Relaxed structures from a DFT study of an ordered monolayer of the alkyne C6H10 (R-C≡CH → RCC* + ½ H2, R = butyl) on bare RuAl(110)

They can include metastable forms, forms that only their symmetry keeps from distorting, and reference structures, such as a clean host or a free molecule. Many lattices were held, and may come from another functional. Learned potentials proposed many of the starting structures, and made any amorphous part.

A slab (12 Al, 12 C, 18 H and 12 Ru atoms), relaxed in rev-vdW-DF2 with the first 12 atoms held:
54
Lattice="-5.9535 4.2098 0 -2.9768 -4.2098 0 0 0 30" pbc="T T F"
Ru -2.977 -2.105 1
Al -7.442 0 1
Al -4.465 0 1
Al -1.488 0 1
Ru -5.954 2.105 1
Ru -2.977 2.105 1
Al -4.465 -2.105 3.105
Al -1.488 -2.105 3.105
Ru -5.954 0 3.105
Ru -2.977 0 3.105
Ru 0 0 3.105
Al -4.465 2.105 3.105
Al -7.444 -0.009 5.189
Al -4.437 0.027 5.159
Al -1.512 -0.001 5.191
Ru -5.96 2.114 5.232
Ru -5.923 -2.066 5.258
Ru -2.99 -2.145 5.258
Al -4.458 1.987 7.277
Al -7.455 2.066 7.275
Al -4.411 -2.015 7.429
Ru -5.938 -0.003 7.387
Ru -2.891 -0.026 7.352
Ru -5.899 4.096 7.558
C -1.554 0.732 8.729
C -7.393 -0.408 8.819
C -1.56 -0.619 8.973
C -6.206 -0.422 9.399
H -2.377 -2.08 10.319
C -1.528 -1.369 10.288
H -6.569 2.218 10.327
H -4.712 -1.3 10.604
C -5.494 -0.52 10.687
H -4.937 0.428 10.843
C -1.571 -0.449 11.511
H -2.493 0.162 11.478
H -0.724 0.264 11.46
H -3.934 2.434 11.732
C -6.41 -0.799 11.884
H -7.215 -0.04 11.912
H -2.331 -1.978 12.835
C -1.51 -1.236 12.82
H -6.523 2.391 12.848
H -4.865 -1.582 13.177
C -5.649 -0.802 13.208
H -5.117 0.162 13.319
C -1.601 -0.346 14.06
H -2.557 0.202 14.083
H -0.789 0.4 14.07
H -4.134 2.234 14.328
C -6.559 -1.024 14.416
H -7.305 -0.217 14.501
H -1.527 -0.933 14.989
H -5.987 -1.056 15.357

A slab (12 Al, 12 C, 18 H and 12 Ru atoms), relaxed in rev-vdW-DF2 with the first 12 atoms held:
54
Lattice="8.9303 0 0 0 4.2098 0 0 0 30" pbc="T T F"
Al 1.488 0 1
Al 4.465 0 1
Al 7.442 0 1
Ru 0 2.105 1
Ru 2.977 2.105 1
Ru 5.954 2.105 1
Ru 0 0 3.105
Ru 2.977 0 3.105
Ru 5.954 0 3.105
Al 1.488 2.105 3.105
Al 4.465 2.105 3.105
Al 7.442 2.105 3.105
Al 7.427 0.001 5.188
Ru 0 2.106 5.22
Ru 2.982 2.103 5.233
Ru 5.948 2.107 5.236
Al 1.506 4.209 5.19
Al 4.463 4.209 5.211
Al 7.466 2.024 7.243
Al 1.471 2.196 7.237
Al 4.458 2.103 7.306
Ru 2.979 0.039 7.442
Ru 5.948 4.172 7.444
Ru 8.929 0.002 7.509
C 1.385 0.631 8.703
C 7.539 3.611 8.713
C 2.442 1.25 9.2
C 6.449 3.097 9.257
H 5.503 1.495 10.309
H 3.56 2.738 10.272
C 2.718 2.049 10.433
C 6.126 2.383 10.522
H 1.831 2.685 10.621
H 7.961 1.248 10.686
H 5.501 3.046 11.155
C 7.385 1.97 11.296
H 8.037 2.856 11.417
H 3.86 0.541 11.505
C 2.969 1.174 11.67
H 2.117 0.481 11.795
H 6.411 0.489 12.537
C 7.067 1.371 12.666
H 3.994 2.701 12.802
H 8.917 0.236 12.873
C 3.145 2.008 12.938
H 2.254 2.649 13.069
H 6.482 2.1 13.261
C 8.322 0.971 13.441
H 0.036 1.846 13.627
H 4.264 0.549 14.119
C 3.364 1.181 14.204
H 2.507 0.517 14.401
H 8.075 0.523 14.417
H 3.494 1.831 15.084

A slab (12 Al, 12 C, 18 H and 12 Ru atoms), relaxed in rev-vdW-DF2 with the first 12 atoms held:
54
Lattice="-5.9535 4.2098 0 -2.9768 -4.2098 0 0 0 30" pbc="T T F"
Ru -2.977 -2.105 1
Al -7.442 0 1
Al -4.465 0 1
Al -1.488 0 1
Ru -5.954 2.105 1
Ru -2.977 2.105 1
Al -4.465 -2.105 3.105
Al -1.488 -2.105 3.105
Ru -5.954 0 3.105
Ru -2.977 0 3.105
Ru 0 0 3.105
Al -4.465 2.105 3.105
Al -4.462 0.001 5.109
Ru -5.953 -2.103 5.206
Ru -2.984 -2.101 5.243
Al -7.468 -0.003 5.244
Al -1.466 0.002 5.245
Ru -5.948 2.098 5.243
Al -4.496 -2.093 7.318
Al -1.492 -2.11 7.297
Ru -5.868 0.025 7.337
Ru -3.055 -0.022 7.347
Al -4.426 2.097 7.318
Ru -5.958 4.203 7.583
C -7.008 -0.605 8.769
C -1.906 0.612 8.769
C -3.863 -2.974 9.297
C -5.082 3.018 9.283
H -2.57 -1.556 10.233
H -5.968 1.304 10.162
C -3.451 -2.174 10.483
C -5.546 2.279 10.48
H -4.272 -1.457 10.691
H -3.642 1.412 11.031
H -6.38 2.829 10.954
C -4.412 2.059 11.493
H -8.228 0.578 11.575
C -3.166 -3.004 11.743
H -6.896 -1.18 11.696
H -1.038 0.519 11.922
H -5.301 0.438 12.615
H -2.122 -1.43 12.794
C -4.903 1.453 12.806
C -2.956 -2.134 12.98
H -3.853 -1.511 13.143
H -5.753 2.05 13.187
H -2.933 0.83 13.511
C -3.808 1.396 13.871
H -7.715 0.634 14.102
H -3.462 2.411 14.132
C -2.665 -2.959 14.234
H -3.502 -3.64 14.461
H -4.162 0.915 14.797
H -2.509 -2.317 15.115

A slab (8 Al, 6 C, 9 H and 8 Ru atoms), relaxed in rev-vdW-DF2 with the first 8 atoms held:
31
Lattice="-2.9768 4.2098 0 -2.9768 -4.2098 0 0 0 30" pbc="T T F"
Ru -2.977 -2.105 1
Al -4.465 0 1
Al -1.488 0 1
Ru -2.977 2.105 1
Al -1.488 -2.105 3.105
Ru -2.977 0 3.105
Ru 0 0 3.105
Al -1.488 2.105 3.105
Ru -2.985 -2.119 5.238
Al -4.46 0.001 5.156
Al -1.496 -0.011 5.237
Ru -2.969 2.109 5.216
Al -4.483 -2.031 7.337
Al -4.44 2.122 7.305
Ru -5.889 0.046 7.42
Ru -2.948 0.026 7.408
C -1.621 0.262 8.777
C -0.449 0.533 9.351
H -2.006 -2.464 10.333
C -2.867 -3.105 10.6
H -4.348 -1.548 10.735
H -5.416 0.292 11.218
H -2.516 0.451 11.231
C -3.902 -2.306 11.407
C -2.029 1.045 12.025
H -3.593 2.557 12.051
H -3.375 -1.751 12.205
H -1.575 0.323 12.728
C -3.079 1.881 12.753
H -3.847 1.25 13.23
H -2.621 2.503 13.541

A slab (8 Al, 6 C, 9 H and 8 Ru atoms), relaxed in rev-vdW-DF2 with the first 8 atoms held:
31
Lattice="5.9535 0 0 0 4.2098 0 0 0 30" pbc="T T F"
Al 1.488 0 1
Al 4.465 0 1
Ru 0 2.105 1
Ru 2.977 2.105 1
Ru 0 0 3.105
Ru 2.977 0 3.105
Al 1.488 2.105 3.105
Al 4.465 2.105 3.105
Ru 2.981 2.092 5.249
Ru 5.95 2.1 5.21
Al 1.492 4.203 5.221
Al 4.462 4.197 5.165
Al 1.463 2.166 7.264
Al 4.499 2.151 7.346
Ru 0.038 0.031 7.414
Ru 3.051 0.059 7.47
C 1.376 0.272 8.766
C 2.545 0.606 9.352
H 4.708 2.273 10.171
C 2.921 1.165 10.676
H 5.026 0.64 10.76
H 2.295 2.066 10.839
C 4.384 1.524 10.921
H 2.579 0.441 11.446
H 0.424 3.226 11.843
C 4.576 2.101 12.326
H 3.9 2.968 12.45
H 0.736 1.658 12.626
C 0.06 2.528 12.616
H 4.25 1.357 13.078
H 0.144 3.03 13.593

A slab (8 Al, 6 C, 9 H and 8 Ru atoms), relaxed in rev-vdW-DF2 with the first 8 atoms held:
31
Lattice="-2.9768 4.2098 0 -2.9768 -4.2098 0 0 0 30" pbc="T T F"
Ru -2.977 -2.105 1
Al -4.465 0 1
Al -1.488 0 1
Ru -2.977 2.105 1
Al -1.488 -2.105 3.105
Ru -2.977 0 3.105
Ru 0 0 3.105
Al -1.488 2.105 3.105
Al -1.488 -0.018 5.15
Ru -2.996 -2.11 5.233
Al -4.464 0.003 5.224
Ru -2.957 2.1 5.234
Al -1.487 -2.092 7.265
Ru -2.931 0.028 7.383
Ru -0.042 0.033 7.378
Al -1.491 2.051 7.417
C -4.47 -0.705 8.676
C -4.455 0.65 8.854
H -1.397 -1.673 9.924
C -4.471 1.454 10.138
H -3.644 -2.828 10.305
H -3.571 1.169 10.717
C -2.766 -2.995 10.958
H -5.783 0.156 11.277
H -2.748 -1.021 11.824
C -2.851 -2.067 12.17
H -2.047 2.224 12.287
H -1.995 -2.256 12.845
C -4.165 -2.226 12.936
H -1.319 0.948 13.293
H -4.209 -1.559 13.812

A slab (20 Al, 12 C, 18 H and 20 Ru atoms), relaxed in rev-vdW-DF2 with the first 20 atoms held:
70
Lattice="2.9768 8.4196 0 -5.9535 4.2098 0 0 0 30" pbc="T T F"
Ru -2.977 2.105 1
Ru 0 2.105 1
Al -4.465 4.21 1
Al -1.488 4.21 1
Al 1.488 4.21 1
Ru -2.977 6.315 1
Ru 0 6.315 1
Al -1.488 8.42 1
Al 1.488 8.42 1
Ru -2.977 10.524 1
Ru 0 0 3.105
Al -1.488 2.105 3.105
Ru -2.977 4.21 3.105
Ru 0 4.21 3.105
Al -4.465 6.315 3.105
Al -1.488 6.315 3.105
Al 1.488 6.315 3.105
Ru -2.977 8.42 3.105
Ru 0 8.42 3.105
Al -1.488 10.524 3.105
Ru -0.003 2.131 5.232
Al -4.481 4.217 5.193
Al -1.496 4.21 5.229
Al 1.489 4.216 5.156
Ru -2.989 6.316 5.209
Ru 0.005 6.319 5.227
Al -1.497 8.416 5.225
Al 1.517 8.413 5.206
Ru -2.972 10.51 5.214
Ru -0.003 10.509 5.222
Al -1.513 6.309 7.245
Al -1.491 2.066 7.311
Ru -5.92 4.229 7.337
Al -4.437 6.295 7.341
Al 1.502 6.345 7.339
Al -1.51 10.586 7.314
Ru -2.929 4.201 7.418
Ru 0.079 4.229 7.429
Ru -2.967 8.438 7.449
Ru 0.011 8.403 7.409
C -1.59 3.937 8.788
C -1.564 8.706 8.756
C -0.402 3.957 9.401
H 2.656 8.341 9.438
C -0.39 8.748 9.389
H -4.43 6.401 10.196
H -3.682 7.99 10.157
H -4.181 3.393 10.564
C 2.693 8.314 10.569
C 0.199 3.806 10.75
H 1.03 6.94 10.734
C -4.373 7.36 10.748
C 0.194 8.948 10.733
H -2.426 10.524 10.7
H 0.602 9.979 10.783
H -0.034 0.924 10.876
C -2.177 11.553 11.013
C 1.31 7.947 11.096
H 0.266 4.811 11.216
H -0.501 3.228 11.389
H -1.752 6.817 11.4
H -0.614 8.9 11.486
H -2.667 5.311 11.593
C -2.485 6.302 12.044
C -3.788 7.1 12.134
H -2.071 11.56 12.112
H 1.369 7.88 12.198
H -3.613 8.063 12.65
H -4.519 6.548 12.755
H -2.026 6.149 13.033

A slab (20 Al, 12 C, 18 H and 20 Ru atoms), relaxed in rev-vdW-DF2 with the first 20 atoms held:
70
Lattice="-8.9303 8.4196 0 -2.9768 -4.2098 0 0 0 30" pbc="T T F"
Ru -2.977 -2.105 1
Al -4.465 0 1
Al -1.488 0 1
Ru -8.93 2.105 1
Ru -5.954 2.105 1
Ru -2.977 2.105 1
Al -10.419 4.21 1
Al -7.442 4.21 1
Al -4.465 4.21 1
Ru -8.93 6.315 1
Al -4.465 -2.105 3.105
Al -1.488 -2.105 3.105
Ru -5.954 0 3.105
Ru -2.977 0 3.105
Ru 0 0 3.105
Al -7.442 2.105 3.105
Al -4.465 2.105 3.105
Ru -8.93 4.21 3.105
Ru -5.954 4.21 3.105
Al -7.442 6.315 3.105
Al -4.456 -0.009 5.139
Ru -2.973 -2.13 5.23
Al -1.511 -0.004 5.239
Ru -8.923 2.086 5.212
Ru -5.975 2.09 5.249
Ru -2.981 2.104 5.23
Al -10.379 4.216 5.197
Al -7.461 4.218 5.151
Al -4.476 4.189 5.228
Ru -8.921 6.353 5.226
Al -4.482 -2.081 7.323
Al -4.458 2.12 7.327
Ru -8.823 4.258 7.299
Al -10.421 6.271 7.331
Al -7.389 6.407 7.342
Ru -5.877 0.015 7.385
Ru -2.982 -0.003 7.437
Al -7.473 2.118 7.373
Ru -11.884 4.221 7.419
Ru -5.995 4.213 7.403
C -7.594 0.258 8.737
C -1.604 -0.091 8.795
C -6.439 0.508 9.333
C -0.442 -0.014 9.429
H -8.612 5.767 10.1
H -9.841 3.338 10.219
H -4.09 -0.429 10.346
H -5.245 1.805 10.495
C -5.805 0.856 10.622
H -6.269 5.045 10.697
H -2.315 -3.101 10.815
C -11.7 4.31 10.754
C -10.609 3.259 11.016
C -4.837 -0.222 11.135
C -8.166 6.039 11.081
H -5.395 -1.165 11.296
H -6.594 1.045 11.376
C -7.083 5.023 11.44
H -0.562 0.046 11.548
H -7.48 3.996 11.456
H -8.992 5.99 11.817
H -10.105 3.51 11.968
H -2.449 -1.164 12.223
H -3.552 1.119 12.228
C -4.136 0.2 12.425
H -6.651 5.239 12.433
C -3.213 -0.889 12.969
H -3.78 -1.804 13.213
H -4.889 0.471 13.188
H -2.691 -0.563 13.883

A slab (20 Al, 12 C, 18 H and 20 Ru atoms), relaxed in rev-vdW-DF2 with the first 20 atoms held:
70
Lattice="2.9768 8.4196 0 -5.9535 4.2098 0 0 0 30" pbc="T T F"
Ru -2.977 2.105 1
Ru 0 2.105 1
Al -4.465 4.21 1
Al -1.488 4.21 1
Al 1.488 4.21 1
Ru -2.977 6.315 1
Ru 0 6.315 1
Al -1.488 8.42 1
Al 1.488 8.42 1
Ru -2.977 10.524 1
Ru 0 0 3.105
Al -1.488 2.105 3.105
Ru -2.977 4.21 3.105
Ru 0 4.21 3.105
Al -4.465 6.315 3.105
Al -1.488 6.315 3.105
Al 1.488 6.315 3.105
Ru -2.977 8.42 3.105
Ru 0 8.42 3.105
Al -1.488 10.524 3.105
Ru -2.974 2.103 5.215
Ru -0.01 2.104 5.22
Al -4.48 4.194 5.174
Al -1.485 4.211 5.22
Ru -2.977 6.282 5.214
Ru 0.034 6.308 5.236
Al -4.444 8.391 5.202
Al -1.497 8.415 5.15
Al 1.487 8.41 5.226
Ru -3.004 10.519 5.252
Al -1.433 6.357 7.248
Al -1.526 2.186 7.272
Al -4.457 6.397 7.335
Ru -2.866 8.429 7.319
Al -1.511 10.646 7.312
Ru -0.036 0.117 7.404
Ru -0.035 4.197 7.391
Ru -3.041 4.287 7.423
Al 1.5 6.184 7.445
Ru -0.069 8.545 7.379
C 1.405 7.732 8.608
C -1.303 4.734 8.758
C 1.416 9.083 8.871
C -2.481 5.163 9.224
H -2.8 7.855 9.418
H -1.149 2.403 10.089
C -1.565 1.385 10.202
H -4.128 5.885 10.375
C -3.026 5.917 10.386
C -2.561 7.381 10.421
H -1.46 7.428 10.508
H 0.36 9.937 10.522
H -2.86 10.157 10.591
H -5.752 4.534 10.857
C -0.782 0.617 11.271
H -2.696 5.416 11.319
H -4.333 8.23 11.294
H 1.669 8.088 11.489
C -3.246 8.213 11.497
C -2.71 9.641 11.555
H -1.629 9.65 11.78
H -0.068 2.371 12.305
H -3.217 10.23 12.334
H -3.114 7.717 12.478
C -0.588 1.426 12.552
H -1.575 1.717 12.958
H -4.758 4.579 13.227
C 0.206 0.664 13.613
H 2.658 8.163 13.915
H 0.363 1.272 14.517
